DFT results

crystal, symmetry, case, functional, remark, result
a-InGaZnO4 obtained at a quenching rate of 270 K ps⁻¹, -, "In atom (bonded to 5 O at 2.09 to 2.13 Å), quenched, defect-free, sample ID 7", HSE06 on r²SCAN geometries, "such values missed their lab check, which had only other elements; a learned potential made the glass", ¹¹⁵In quadrupole coupling C_Q (eQV_zz/h) 260 MHz
monoclinic hafnium zirconium oxide (HfZrO4), "Pc, monoclinic", "La_Hf defect, polar orthorhombic phase, Hf and Zr in alternate (001) planes, charge 0, spin 1/2, about C1 symmetry, nucleus: Zr with 7 O at 2.05 to 2.23 Å, 3.18 Å from the atom with the most spin", PBEsol on HSE06 geometries, "a lower, rearranged state exists; the defect's images may have set the spin's place; the isotropic part is numerically unsure by about 3 MHz; the isotropic part lacks core polarization", ⁹¹Zr Fermi contact term A_iso 4.51 MHz
a free-standing (001) film of 6 cation layers cut from polar orthorhombic (Pca21) ZrO2, -, "polar axis c, 1×2 cell, with 1 × (O²⁻ added on the positive face and O²⁻ taken off on the negative face) per 53 Å² cell", r²SCAN+rVV10, not checked against measurements, avg. bond length (cation layer no. 1 from the +P surface) 2.046 Å; avg. bond length (cation layer no. 2 from the +P surface) 2.141 Å; avg. bond length (cation layer no. 3 from the +P surface) 2.156 Å; avg. bond length (cation layer no. 4 from the +P surface) 2.149 Å; avg. bond length (cation layer no. 5 from the +P surface) 2.138 Å; avg. bond length (cation layer no. 6 from the +P surface) 2.080 Å
amorphous indium-zinc oxide (2:1 In:Zn), -, "In atom (neighbours O at 2.01, 2.11, 2.13 and 2.22 Å; nearest metal In at 3.15 Å; 2.02 Å from the defect) at an O vacancy (charge +1; the missing O was bonded to 2 In and 1 Zn; nearest metals Zn at 2.0 Å, In at 2.0 Å, In at 2.0 Å, In at 3.6 Å and Zn at 3.6 Å)", HSE06 on r²SCAN geometries, a learned potential made the glass; the structure isn't a minimum in HSE06; it may ionize in a larger cell; this form is never the stable one in HSE06, spin-up minus spin-down s-electron count in the atomic PAW sphere 0.006 electrons; on-site p spin magnetisation within the PAW radius 0.009 electrons; l = 2 spin population in the atom's PAW augmentation sphere 0.006 electrons
"O-covered TiN(100) at a coverage of 5.6 O atoms/nm², starting from the clean surface", -, "removal of one surface atom as NO(g), A = 0.71 nm² per surface cell", r²SCAN+rVV10, "not checked against measurements; a rebuilt layer, which a real surface needn't reach; an upper bound", "removal energy at the easiest site found, with any ligands taken from the surface 6.56 eV"
"O-precovered Ru(0001) (0.25 ML, hcp sites, 2×2)", -, "C atom (in C14H17Ru; bonded to 2 H and 2 C; one of 2 alike) of the adsorbed product of the step Ru(EtCp)2 → C14H17Ru* + H* (Ru(EtCp)2 dissociates at a C-H bond of an ethyl's CH3), adsorbate coverage of 0.99 per nm²", r²SCAN on r²SCAN+rVV10 geometries, the product may have lower forms, "ground-state partial charge on C from Bader analysis 0.02 e; Q_Bader of C (final state, incl. core-hole charge) -1.08 e; gain in QTAIM electron population of the adsorbate due to the core hole (exaggerates the charge transfer) 0.41; range of initial-state C 1s core-level shifts among like atoms (max − min) 0.24 eV"
rock-salt phase of SrO, -, "stress-free, space group Fm-3m, pseudocubic axes a ≤ b ≤ c", LDA, the same calculation in PBEsol on the r2SCAN+rVV10 structure missed its lab check, optical dielectric constant ε_opt (E ∥ a) 3.88; clamped-ion permittivity along the b axis 3.88; high-frequency relative permittivity parallel to the c axis 3.88
isolated Mg⁰–Ba⁰ atom pair, -, "ΔE = E_pair − ΣE_atom, lowest electronic state identified", scalar-relativistic LDA, not checked against measurements, potential energy of interaction with the atoms 0.5 Å apart 1232.1 eV; potential energy of interaction with the atoms 0.6 Å apart 731.2 eV; potential energy of interaction with the atoms 0.7 Å apart 446.9 eV; potential energy of interaction with the atoms 0.8 Å apart 277.7 eV; potential energy of interaction with the atoms 0.9 Å apart 179.9 eV; potential energy of interaction with the atoms 1 Å apart 122.6 eV
C96H54 model of a-C:H at 36 at% H, -, "one NO molecule, closest guest–host pair N···H at 1.91 Å, in one cell's bottleneck centred 1.56 Å from the nearest atom of the glass without the guest", r²SCAN on r²SCAN+rVV10 geometries, not checked against measurements; the glass is a bond-switching model; the search can miss sites where the gas takes an electron or reacts; the gas reacts beyond the saddle, "activation energy of permeability (peak of the lowest-barrier path across the glass, gas-phase reference) 1.50 eV; overall diffusion barrier along the optimal minimum-energy path (MEP) through the glass, referenced to the lowest-energy site 1.31 eV"
gaseous FeCpMe(CO), -, name: carbonyl(cyclopentadienyl)(methyl)iron, ωB97M-V//ωB97X-D3(BJ), -, Fe 3d component of the MO emptied upon vertical ionization 85 %; C 2p component of the MO emptied upon vertical ionization 6 %; O 2p component of the MO emptied upon vertical ionization 4 %; root-mean-square radius of the orbital emptied on vertical ionisation 1.2 Å
gas-phase reaction Ag(hfac)(CNMe) → Ag(hfac) + CNMe, -, "CNMe: methyl isocyanide, hfac: hexafluoroacetylacetonato", a collision-limit estimate on CCSD(T)//PBE0-D3(BJ), not checked against measurements, "log10(k∞,max/s⁻¹) at 200 °C 0.8; log10(k∞,max/s⁻¹) at 300 °C 3.7; log10(k∞,max/s⁻¹) at 400 °C 5.7"
monoclinic indium aluminum nitride (InAl7N8), "Cm, monoclinic", "Ru_Al defect, ordered alloy, Wyckoff position 4b, coordinated by 4 N at an average distance of 1.90 Å", r²SCAN with HSE06 band edges, a charge may not be stable, highest stable charge state 3 e; lowest stable net charge -2 e